Within LAK on r2SCAN geometries, an O atom (bonded to 3 In and 1 Ga; 3.03 Å from the defect) at an O vacancy (charge +2; the missing O was bonded to 3 In and 1 Ga; nearest metals In at 2.4 Å, In at 2.6 Å, Ga at 2.7 Å, In at 3.0 Å and Zn at 3.6 Å) in a-InGaZnO4 at a low density of 4.75 g/cm³ (remark: such values missed their lab check; a learned potential made the glass; the structure isn't a minimum in HSE06; includes a lasting rearrangement of the glass; the sign means little, as η is near 1) is found to have a NQCC C_Q for ¹⁷O of -2.75 MHz.